First-principles data

We ran LAK on r2SCAN geometries on an O atom (bonded to 3 In and 1 Zn at 1.97 to 2.21 Å) in glassy InGaZnO₄ (quenched structure 3, no defects) (remark: such values missed their lab check; a learned potential made the glass) and found that its ¹⁷O C_Q is 2.86 MHz.